According to r2SCAN+rVV10, C<sub>30</sub>H<sub>36</sub>S<sub>4</sub> [P-1] has a ΔE<sub>f</sub> of -0.05 eV atom⁻¹.